At the HSE06 hybrid DFT level, a (100)-oriented In2AlAs2Sb surface (space group I-4m2, #119) (film 4.3 angstroms in thickness) shows a calculated lowest direct bandgap of 1.663 eV.
At the rVV10 level, a sheet of ScPoBr (space group Pmmn) (2 layers) shows a calculated lowest direct bandgap of 0.344 eV.
According to DFT-LDA, Ca5S4Se (space group C2/m, #12) has a calculated lowest direct bandgap of 2.533 eV.
At the r2SCAN meta-GGA level, a (010)-oriented ScAgSnS3 surface (space group Cmcm, #63) (film 13.7 angstroms in thickness) shows a calculated lowest direct bandgap of 1.735 eV.